First-principles data

Within HSE06@PBE, ordered Ga₀.₅Al₀.₅Sb(010) (#26) (22.7 Å slab) is found to have a valence band maximum below the vacuum level of 4.88 eV.
WZ InP(101̄0) (3.6 Å slab) was studied in HSE06@PBE, where its valence band maximum below the vacuum level equals 5.69 eV. In the lab, InP (phase not stated) shows an ionisation energy of 5.69 eV (photothreshold).
Within r2SCAN, a film with its surfaces parallel to the (110) planes of ClCs (~8 Å thick, outermost Cs replaced by Ag) is found to have a valence band maximum below the vacuum level of 7.20 eV.
Within PBE+D3, rock-salt ClNa(110) (6.0 Å slab) is found to have a valence band maximum below the vacuum level of 6.09 eV. As measured, ClNa (Fm-3m) has an ionisation energy of 8.54 eV (photoelectric threshold).
In₂O₇Si₂(110) (#12) (10.3 Å slab) was studied in LDA, where its valence band maximum below the vacuum level equals 7.61 eV.
ordered Sn₀.₅Ge₀.₅Te(010) (#8) (6.4 Å slab) was studied in PBE, where its valence band maximum below the vacuum level equals 4.66 eV.
ordered Hf₀.₅Ti₀.₅O₂(010) (#18) (10.1 Å slab) was studied in r2SCAN, where its valence band maximum below the vacuum level equals 7.03 eV.
Within PBEsol+D3, the (11-20) surface of MgCd2S2Se (P3m1) (8.4 Å film) is found to have a valence band maximum below the vacuum level of 6.05 eV.
A two-dimensional structure of BiS₃Sb (#8) (1L) was studied in HSE06@PBE (remark: doubtful), where its valence band maximum below the vacuum level equals 6.42 eV.
ordered Sr₀.₅Ca₀.₅F₂(101) (#123) (6.5 Å slab) was studied in PBEsol, where its valence band maximum below the vacuum level equals 7.71 eV.
Cd₄MgS₄Te(100) (#119) (8.6 Å slab) was studied in HSE06, where its valence band maximum below the vacuum level equals 5.77 eV.
A two-dimensional structure of CdSbSe₃ (#12) (2-layer slab) was studied in PBE+D3(BJ) (remark: doubtful: the cells may differ in a second way, such as a distortion that only some of them made, so their differences needn't come from the stated change), where its valence band maximum below the vacuum level equals 5.79 eV.